DFT results

PBE+D3(BJ) gives WReSe4 (space group Cm) a lattice parameter a of 13.01 Å, a unit-cell edge length b of 3.234 Å, a c-axis lattice parameter of 5.687 Å, a D_calc of 9.638 g/cc, an average nearest-neighbor distance ⟨dNN⟩ of 2.514 Å and a β (conventional cell) of 98.87 deg.